When CoGePt3Si3 [Pm] (constrained to the Pt3PdGeSi3 lattice) is calculated with r2SCAN, the computed Eg is 0.00 eV.
We ran r2SCAN on Al2CoRu [P4/mmm] (shear strain of +6.75% between the [110] and [001] directions) and found that its computed Eg is 0.00 eV.